First-principles data

We ran Boltzmann equation in r2SCAN, with Ge's mass set to 28.1 on Be7GeN6 in C222 (temperature: 300, mass of: Ge, mass: 28.1) and found that its share of κ$_{lat}$ due to interband phonon tunnelling at 300 K (r2SCAN, Boltzmann equation, mass substitution on one element) is 1.14 %, its 4-phonon to total scattering rate ratio τ$_{4ph}$⁻¹/τ$_{tot}$⁻¹ for heat-carrying modes with one element's mass rescaled (phonon BTE, r2SCAN, 300 K) is 2.5 %, its κ-weighted median phonon MFP at 300 K with mass substitution on one element (Boltzmann transport, r2SCAN meta-GGA) is 75.0 nm, its lattice thermal conductivity along the a axis at 300 K from the Boltzmann transport equation in r2SCAN with the atomic mass of one element changed is 41.28 W/(m·K), its κ$_l$,b (300 K, BTE, r2SCAN, mass substitution on one element) is 48.88 W/(m·K) and its κ$_L$ along c at 300 K (r2SCAN BTE, mass of one atomic species changed) is 45.31 W/(m·K).
When MgBe$_3$Te$_4$ in #215 (temperature: 300, mass of: Mg, mass: 9.0) is calculated with Boltzmann equation in r2SCAN+rVV10, with Mg's mass set to 9, the share of κ$_{lat}$ due to interband phonon tunnelling at 300 K (r2SCAN, Boltzmann equation, mass substitution on one element) is 0.86 %, the 4-phonon to total scattering rate ratio τ$_{4ph}$⁻¹/τ$_{tot}$⁻¹ for heat-carrying modes with one element's mass rescaled (phonon BTE, r2SCAN, 300 K) is 8.1 %, the κ-weighted median phonon MFP at 300 K with mass substitution on one element (Boltzmann transport, r2SCAN meta-GGA) is 77.9 nm, the lattice thermal conductivity along the a axis at 300 K from the Boltzmann transport equation in r2SCAN with the atomic mass of one element changed is 18.43 W/(m·K), the κ$_l$,b (300 K, BTE, r2SCAN, mass substitution on one element) is 18.43 W/(m·K) and the κ$_L$ along c at 300 K (r2SCAN BTE, mass of one atomic species changed) is 18.43 W/(m·K).
When Ba$_2$AlNbO$_6$ in #225 (temperature: 300, grain: 20, mass of: Ba, mass: 87.6) is calculated with Boltzmann equation in r2SCAN, with Ba's mass set to 87.6, the share of κ$_{lat}$ due to interband phonon tunnelling at 300 K (r2SCAN, Boltzmann equation, mass substitution on one element) is 6.11 %, the 4-phonon to total scattering rate ratio τ$_{4ph}$⁻¹/τ$_{tot}$⁻¹ for heat-carrying modes with one element's mass rescaled (phonon BTE, r2SCAN, 300 K) is 4.6 %, the κ-weighted median phonon MFP at 300 K with mass substitution on one element (Boltzmann transport, r2SCAN meta-GGA) is 29.4 nm, the lattice thermal conductivity along the a axis at 300 K from the Boltzmann transport equation in r2SCAN with the atomic mass of one element changed is 8.66 W/(m·K), the κ$_l$,b (300 K, BTE, r2SCAN, mass substitution on one element) is 8.66 W/(m·K) and the κ$_L$ along c at 300 K (r2SCAN BTE, mass of one atomic species changed) is 8.66 W/(m·K).
When ZnGa$_2$SnN$_4$ in #82 (temperature: 300, mass of: Sn, mass: 70.0) is calculated with Boltzmann equation in r2SCAN, with Sn's mass set to 70, the share of κ$_{lat}$ due to interband phonon tunnelling at 300 K (r2SCAN, Boltzmann equation, mass substitution on one element) is 0.15 %, the 4-phonon to total scattering rate ratio τ$_{4ph}$⁻¹/τ$_{tot}$⁻¹ for heat-carrying modes with one element's mass rescaled (phonon BTE, r2SCAN, 300 K) is 3.6 %, the κ-weighted median phonon MFP at 300 K with mass substitution on one element (Boltzmann transport, r2SCAN meta-GGA) is 313.2 nm, the lattice thermal conductivity along the a axis at 300 K from the Boltzmann transport equation in r2SCAN with the atomic mass of one element changed is 72.16 W/(m·K), the κ$_l$,b (300 K, BTE, r2SCAN, mass substitution on one element) is 72.16 W/(m·K) and the κ$_L$ along c at 300 K (r2SCAN BTE, mass of one atomic species changed) is 73.01 W/(m·K).
When MgHgSn$_2$P$_4$ in #82 (temperature: 300, mass of: Hg, mass: 24.3) is calculated with Boltzmann equation in r2SCAN+rVV10, with Hg's mass set to 24.3, the share of κ$_{lat}$ due to interband phonon tunnelling at 300 K (r2SCAN, Boltzmann equation, mass substitution on one element) is 1.06 %, the 4-phonon to total scattering rate ratio τ$_{4ph}$⁻¹/τ$_{tot}$⁻¹ for heat-carrying modes with one element's mass rescaled (phonon BTE, r2SCAN, 300 K) is 16.4 %, the κ-weighted median phonon MFP at 300 K with mass substitution on one element (Boltzmann transport, r2SCAN meta-GGA) is 194.0 nm, the lattice thermal conductivity along the a axis at 300 K from the Boltzmann transport equation in r2SCAN with the atomic mass of one element changed is 11.10 W/(m·K), the κ$_l$,b (300 K, BTE, r2SCAN, mass substitution on one element) is 11.10 W/(m·K) and the κ$_L$ along c at 300 K (r2SCAN BTE, mass of one atomic species changed) is 11.33 W/(m·K).
We ran Boltzmann equation in r2SCAN, with Be's mass set to 65.4 on BeSnP$_2$ in #115 (temperature: 300, grain: 20, mass of: Be, mass: 65.4) and found that its share of κ$_{lat}$ due to interband phonon tunnelling at 300 K (r2SCAN, Boltzmann equation, mass substitution on one element) is 0.15 %, its 4-phonon to total scattering rate ratio τ$_{4ph}$⁻¹/τ$_{tot}$⁻¹ for heat-carrying modes with one element's mass rescaled (phonon BTE, r2SCAN, 300 K) is 8.4 %, its κ-weighted median phonon MFP at 300 K with mass substitution on one element (Boltzmann transport, r2SCAN meta-GGA) is 238.1 nm, its lattice thermal conductivity along the a axis at 300 K from the Boltzmann transport equation in r2SCAN with the atomic mass of one element changed is 43.26 W/(m·K), its κ$_l$,b (300 K, BTE, r2SCAN, mass substitution on one element) is 43.26 W/(m·K) and its κ$_L$ along c at 300 K (r2SCAN BTE, mass of one atomic species changed) is 34.23 W/(m·K).
We ran Boltzmann equation in r2SCAN, with O's mass set to 4 on vaterite LuBO$_3$ in #15 (temperature: 300, mass of: O, mass: 4.0) and found that its share of κ$_{lat}$ due to interband phonon tunnelling at 300 K (r2SCAN, Boltzmann equation, mass substitution on one element) is 4.81 %, its 4-phonon to total scattering rate ratio τ$_{4ph}$⁻¹/τ$_{tot}$⁻¹ for heat-carrying modes with one element's mass rescaled (phonon BTE, r2SCAN, 300 K) is 10.5 %, its κ-weighted median phonon MFP at 300 K with mass substitution on one element (Boltzmann transport, r2SCAN meta-GGA) is 115.2 nm, its lattice thermal conductivity along the a axis at 300 K from the Boltzmann transport equation in r2SCAN with the atomic mass of one element changed is 7.20 W/(m·K), its κ$_l$,b (300 K, BTE, r2SCAN, mass substitution on one element) is 6.26 W/(m·K) and its κ$_L$ along c at 300 K (r2SCAN BTE, mass of one atomic species changed) is 8.03 W/(m·K).
When Tl$_2$Ca$_2$Pb$_2$Mg$_3$Ge$_4$S$_{16}$ in #122 (temperature: 300, mass of: Ca, mass: 207.2) is calculated with Boltzmann equation in r2SCAN, with Ca's mass set to 207.2, the share of κ$_{lat}$ due to interband phonon tunnelling at 300 K (r2SCAN, Boltzmann equation, mass substitution on one element) is 47.48 %, the 4-phonon to total scattering rate ratio τ$_{4ph}$⁻¹/τ$_{tot}$⁻¹ for heat-carrying modes with one element's mass rescaled (phonon BTE, r2SCAN, 300 K) is 15.2 %, the κ-weighted median phonon MFP at 300 K with mass substitution on one element (Boltzmann transport, r2SCAN meta-GGA) is 33.2 nm, the lattice thermal conductivity along the a axis at 300 K from the Boltzmann transport equation in r2SCAN with the atomic mass of one element changed is 0.47 W/(m·K), the κ$_l$,b (300 K, BTE, r2SCAN, mass substitution on one element) is 0.47 W/(m·K) and the κ$_L$ along c at 300 K (r2SCAN BTE, mass of one atomic species changed) is 0.54 W/(m·K).